Calculated properties

1. Li9V5Si2O16 (space group P-1), double counting: following, bands: r2scan, kelvin: 1200: r2SCAN+DMFT at 1200 K, paramagnetic largest screened local moment along one axis from paramagnetic DMFT 1.91 μB, largest unscreened (instantaneous) local moment along one axis within DMFT 2.13 μB
2. Ti2NbSi (space group P42/n), (1 0 0) slab: r2SCAN meta-GGA work function 3.9 eV
3. Cu2MgSiSeS3 (space group Cm): HSE06 hybrid DFT calculated minimum direct band gap 2.71 eV, calculated energy gap including spin-orbit interaction 2.70 eV
4. MnSeO3 (space group Pnma): r2SCAN+U density 4.87 g/cm3, energy above the convex hull of competing phases 10 meV/atom
5. AlTiNbO6 (space group P42nm), (1 0 1) slab: r2SCAN meta-GGA γ_surf 1.2 J/m2
6. Sr2Ru3O10 (space group P-1): r2SCAN meta-GGA shear modulus 29 GPa, elastic modulus 77 GPa
7. P4Se5 (space group Pna21): a fit to the RPA's screening (on r2SCAN's bands) range-separation parameter 1.18 Å⁻¹
8. Ba8As5H (space group C2): r2SCAN meta-GGA volume per atom 35 Å3/atom
9. Sr2TcO4 (space group I4/mmm): r2SCAN meta-GGA K0 142 GPa
10. Zr3SnO8 (space group P1): r2SCAN meta-GGA formation energy per atom -3.2 eV/atom
11. TiRh8 (space group I4/mmm), (3 0 1) slab: r2SCAN meta-GGA γ_surf 2.2 J/m2
12. Cu4MnS4 (space group P-43m): r2SCAN meta-GGA volume per atom 17 Å3/atom
13. Ca2Ni3O8 (space group C2/m): r2SCAN+U formation energy per atom -1.6 eV/atom
14. BaSi7P10 (space group P1): r2SCAN meta-GGA formation energy per atom -0.4 eV/atom
15. SrPt2B (space group P6222), (21-31) surface: r2SCAN meta-GGA γ_surf 1.2 J/m2
16. CaWO4 (space group I41/a): evGW0 calculated band gap 6.9 eV
17. NaCaMgAlSi4O12 (space group C2): r2SCAN meta-GGA magnetic moment per atom 0.0 Bohr magnetons per atom
18. Tl2HgSnSe4 (space group I-42m): G0W0 from HSE06 with spin-orbit coupling E_inv (G0W0, negative for inverted bands) 2.44 eV, G0W0 class margin 2.44 eV
19. Y2PtZn (space group P21/m), (2 0 -1) slab: r2SCAN meta-GGA work function 3.2 eV
20. MgO (space group Pm-3m): r2SCAN meta-GGA density 3.71 g/cm3, energy above the convex hull of competing phases 810 meV/atom, cohesive energy per atom 4.44 eV/atom; vs observed: MgO (Fm-3m): cohesive energy 5.39 eV per atom; MgO (periclase, Fm-3m): density 3.6 g/cm³ (specific gravity)
21. MnAl3 (space group P42/mnm): r2SCAN meta-GGA K0 93 GPa
22. KCrF6 (space group R-3), bands: r2scan: r2SCAN meta-GGA frontier d-band width W 0.25 eV, t_max (frontier d bands) 0.034 eV, spread of the on-site energies of the frontier d orbitals 0.03 eV
23. Hf3SiC (space group Cmcm): r2SCAN meta-GGA volume per atom 16 Å3/atom
24. MgCu6Al6 (space group Immm): r2SCAN meta-GGA formation energy per atom -0.2 eV/atom